Computed values

We ran r²SCAN on Tc₂Fe₃Ga₃ (114) in #71 and found that its E_surf is 1.4 J m⁻².

We ran r²SCAN on 27R-silicon carbide (112̄0) and found that its E_surf is 3.1 J m⁻². In experiments on SiC (hexagonal, P63mc), the mean surface energy is 3 J/m².

We ran r²SCAN+rVV10 on K₂SeS₂ (111) in #36 and found that its E_surf is 0.3 J m⁻².

When the (211) surface of AgCuZnGeTe4 in I-4 is calculated with r²SCAN, the E_surf is 0.3 J m⁻².

When the (010) surface of Y6CoBi2 in Imm2 is calculated with r²SCAN+rVV10, the E_surf is 1.0 J m⁻².

We ran r²SCAN+rVV10 on Sn₂Te (010) in #63 and found that its E_surf is 0.2 J m⁻².

We ran r²SCAN+rVV10 on aluminum monotelluride (112̄0) in #160 and found that its E_surf is 0.7 J m⁻².

We ran r²SCAN+rVV10 on CaGa₆Te₁₀ (100) in #5 and found that its E_surf is 0.7 J m⁻².